DFT results

rev-vdW-DF2 predicts that Al(C2H5)2(dmap) adsorbed on Al/Ni-terminated NiAl(110) (dmap: 1-dimethylamino-2-propoxide) has a d(Al_ads–Ni_surf), shortest of 2.49 Å, a nearest-neighbour distance from adsorbate Al to surface Al of 2.99 Å, a d(O_ads–Al_surf), shortest of 1.88 Å, a d(N_ads–Al_surf), shortest of 2.23 Å, an adsorbate Al–C bond length of 2.01 Å and a length of the longest C-C bond within the adsorbed species of 1.53 Å.